Calculated properties

With r2SCAN, we obtain for alpha-trisilicon tetranitride (+2.4% (10-10) biaxial strain) an electron effective mass m* of 0.40 m0. Measurements on Si3N4 (amorphous) find an electron mass of 0.5 m_e (film, approximate value). Calculations on Cu2InGaO4 [P-3m1] (uniaxial [1-100] strain of +2.4%) with r2SCAN yield an electron effective mass m* of 0.48 m0. With r2SCAN, we obtain for GaAl2Sb3 [I-4m2] an electron effective mass m* of 0.12 m0. With PBEsol, we obtain for SnGeS2 [Cc] (remark: doubtful) an electron effective mass m* of 0.24 m0.